| Compound | Symmetry | Functional | Mean bond length between the Cu site and its 13 nearest neighbours [Å] |
|---|---|---|---|
| CuMnSi₂ | P2₁ | r2SCAN | 2.590 |